Simulation summary

NaBaP3O6N3H3 in C2/m; r2SCAN; avg. on-site spring constant k of Na 46 N/m; avg. on-site spring constant k of Ba 99 N/m; avg. on-site spring constant k of P 973 N/m; avg. on-site spring constant k of O 349 N/m; avg. on-site spring constant k of N 611 N/m; avg. on-site spring constant k of H 250 N/m
Sr(VO)₂(PO₄)₂ in Fdd2, no. 43, temperature: 600 K; r2SCAN+U; upper cut-off frequency enclosing 50% of the integrated spectral thermal conductivity κ(ω) 69 1/cm; upper cut-off frequency enclosing 90% of the integrated spectral thermal conductivity κ(ω) 488 1/cm
Sr₆Fe(CN₂)₂N₃ in P2₁2₁2, no. 18; r2SCAN and PBEsol+U (remark: signs depend on the cell's orientation); d14 coefficient -18.9 pC/N; d25 coefficient -12.7 pC/N; d36 coefficient -10.0 pC/N
AgInSnSe₄ in I4̄, no. 82; r2SCAN and r2SCAN+rVV10 (remark: signs depend on the cell's orientation); lattice contribution to the linear electro-optic coefficient r41 -1.82 pm/V; lattice contribution to the linear electro-optic coefficient r63 -0.96 pm/V; lattice contribution to the linear electro-optic coefficient r51 0.82 pm/V; lattice contribution to the linear electro-optic coefficient r13 0.18 pm/V
SnVO₂ in C2/m, no. 12; r2SCAN+U (remark: may be too low, without LO-TO splitting); highest phonon frequency ω_max 581 1/cm
Ba₂NiPtO₆ in P3̄m1, no. 164, electrons; HSE06+SOC; thermoelectric power (TEP) at 300 K with doping of 1e+18 per cubic centimetre -676 μV/K; thermoelectric power (TEP) at 300 K with doping of 1e+19 per cubic centimetre -478 μV/K; thermoelectric power (TEP) at 300 K with doping of 1e+20 per cubic centimetre -282 μV/K; thermoelectric power (TEP) at 300 K with doping of 1e+21 per cubic centimetre -103 μV/K
Zr₅RuSb₃ in P6₃/mcm, no. 193; r2SCAN (remark: In frozen waves, with the same functional and other k-points, the mode nearest to the one at 50i cm⁻¹ lies at 38i, so that frequency is doubtful); percent change in lattice parameter a per 1% change in volume 0.32; Δc/c (%) per 1% ΔV/V 0.36
zircon-type NdVO₄, electrons; r2SCAN+SOC; thermoelectric power (TEP) at 600 K with doping of 1e+18 per cubic centimetre -599 μV/K; thermoelectric power (TEP) at 600 K with doping of 1e+19 per cubic centimetre -402 μV/K; thermoelectric power (TEP) at 600 K with doping of 1e+20 per cubic centimetre -212 μV/K; thermoelectric power (TEP) at 600 K with doping of 1e+21 per cubic centimetre -69 μV/K
Th₂Re₂Si₂C in C2/m, no. 12; r2SCAN+SOC (remark: The undoped crystal's own electrons and holes change the coefficient by 10 μV/K or more up to 10²¹ per cm³ at 300 K, up to 10²¹ at 600 K and up to 10²¹ at 900 K, and the second set's often at heavier doping and lower temperature too. Those values, of which some even have their sign reversed, hang on the overlap, and on giving electrons and holes the same relaxation time. r2SCAN can close a real gap. HSE06 gives these bands no gap); undoped electrical conductivity over relaxation time along the best-conducting direction at 300 K 66 ×10¹⁸ per Ω m s; undoped electrical conductivity over relaxation time along the best-conducting direction at 600 K 75 ×10¹⁸ per Ω m s; undoped electrical conductivity over relaxation time along the best-conducting direction at 900 K 84 ×10¹⁸ per Ω m s; electrical conductivity divided by relaxation time (undoped, second-best conducting axis, 300 K) 37 ×10¹⁸ per Ω m s; electrical conductivity divided by relaxation time (undoped, second-best conducting axis, 600 K) 42 ×10¹⁸ per Ω m s; electrical conductivity divided by relaxation time (undoped, second-best conducting axis, 900 K) 48 ×10¹⁸ per Ω m s
Cd₂ZnSe₂S in Cmc2₁, no. 36, electrons; HSE06+SOC; thermoelectric power (TEP) at 900 K with doping of 1e+18 per cubic centimetre -391 μV/K; thermoelectric power (TEP) at 900 K with doping of 1e+19 per cubic centimetre -203 μV/K; thermoelectric power (TEP) at 900 K with doping of 1e+20 per cubic centimetre -69 μV/K
AgF₂ in Pbcn, no. 60, temperature: 300 K; r2SCAN+rVV10; 50% thermal conductivity accumulation frequency at 100 nm grain size 46 1/cm; 90% thermal conductivity accumulation frequency at 100 nm grain size 152 1/cm
Te in R3̄, no. 148, temperature: 300 K; r2SCAN+rVV10; 50% thermal conductivity accumulation frequency at 100 nm grain size 35 1/cm; 90% thermal conductivity accumulation frequency at 100 nm grain size 85 1/cm
L1₁-ordered PtCu; PBEsol+SOC; electrical resistivity along the a axis at 300 K 3.5 micro-ohm cm; ρ_c(300 K) 6.7 micro-ohm cm
W3MoSe2S6 in P3m1; r2SCAN and r2SCAN+rVV10 (remark: signs depend on the cell's orientation); linear electro-optic coefficient r33 0.25 pm/V; linear electro-optic coefficient r51 0.10 pm/V; linear electro-optic coefficient r13 0.04 pm/V; linear electro-optic coefficient r22 0.01 pm/V
BaSn₂O₂(OH)₂ in P2₁/m, no. 11; r2SCAN and r2SCAN+rVV10; ω_LO,max 3667 1/cm
SbSiTe₃ in R3̄, no. 148; r2SCAN+rVV10; root-mean-square displacement of Sb along one axis at 0 K 0.045 angstrom; root-mean-square displacement of Si along one axis at 0 K 0.052 angstrom; root-mean-square displacement of Te along one axis at 0 K 0.043 angstrom
Ti₂Pt₂InBi in I4̄2d, no. 122, temperature: 600 K; r2SCAN; lattice contribution to the thermal conductivity along a within one grain of size 100 nm 2.4 W/m-K; phonon thermal conductivity in the b direction inside one 100 nm grain 2.4 W/m-K; lattice thermal conductivity κ_L of an individual 100 nm crystallite along the c axis 2.2 W/m-K
MgTiIn₂ in P4/mmm, no. 123; r2SCAN; Mg c-axis RMS displacement at 298 K 0.095 angstrom; 298 K rms displacement ⟨u_⊥c²⟩^(1/2) of magnesium atoms 0.095 angstrom; Ti c-axis RMS displacement at 298 K 0.085 angstrom; 298 K rms displacement ⟨u_⊥c²⟩^(1/2) of titanium atoms 0.085 angstrom; In c-axis RMS displacement at 298 K 0.085 angstrom; 298 K rms displacement ⟨u_⊥c²⟩^(1/2) of indium atoms 0.084 angstrom
SrGeF in R3̄m, no. 166; r2SCAN; Sr c-axis RMS displacement at 298 K 0.097 angstrom; 298 K rms displacement ⟨u_⊥c²⟩^(1/2) of strontium atoms 0.092 angstrom; Ge c-axis RMS displacement at 298 K 0.089 angstrom; 298 K rms displacement ⟨u_⊥c²⟩^(1/2) of germanium atoms 0.086 angstrom; F c-axis RMS displacement at 298 K 0.102 angstrom; 298 K rms displacement ⟨u_⊥c²⟩^(1/2) of fluorine atoms 0.110 angstrom
RbC₄N₅ in P2₁/c, no. 14, electrons; r2SCAN+SOC (remark: The electrons are so heavy that they may hop rather than move in bands, which the calculation assumes); thermoelectric power (TEP) at 900 K with doping of 1e+18 per cubic centimetre -760 μV/K; thermoelectric power (TEP) at 900 K with doping of 1e+19 per cubic centimetre -561 μV/K; thermoelectric power (TEP) at 900 K with doping of 1e+20 per cubic centimetre -362 μV/K; thermoelectric power (TEP) at 900 K with doping of 1e+21 per cubic centimetre -159 μV/K
Ba4Zr3TiO12 in I4mm; r2SCAN (remark: has imaginary modes); phonon ω_min (imaginary modes negative) -66 1/cm; highest phonon frequency ω_max 813 1/cm
Ru-1212 (Sr₂GdCu₂RuO₈) in P4/mbm, no. 127, temperature: 300 K; r2SCAN; force from third-order IFCs as % of that from second-order IFCs at classical thermal displacements 18; percent 4-phonon contribution to τ⁻¹ of heat-carrying phonons 13; percentage contribution of tunneling to thermal conductivity 18
SrGe₂O₅ in C2/c, no. 15, holes; r2SCAN+SOC; peak τ-scaled power factor σS²/τ at 300 K 14 ×10¹⁰ W/(m K² s); peak τ-scaled power factor σS²/τ at 600 K 21 ×10¹⁰ W/(m K² s); peak τ-scaled power factor σS²/τ at 900 K 22 ×10¹⁰ W/(m K² s)
TiRuGe in Ima2, electrons; r2SCAN+SOC (remark: The undoped crystal's own electrons and holes change the coefficient by 10 μV/K or more up to 10²¹ per cm³ at 300 K, up to 10²¹ at 600 K and up to 10²¹ at 900 K, and the second set's often at heavier doping and lower temperature too. Those values, of which some even have their sign reversed, hang on the overlap, and on giving electrons and holes the same relaxation time. HSE06 gives these bands no gap); thermoelectric power (TEP) at 300 K with doping of 1e+18 per cubic centimetre 1 μV/K; thermoelectric power (TEP) at 300 K with doping of 1e+19 per cubic centimetre 1 μV/K; thermoelectric power (TEP) at 300 K with doping of 1e+20 per cubic centimetre 1 μV/K; thermoelectric power (TEP) at 300 K with doping of 1e+21 per cubic centimetre -1 μV/K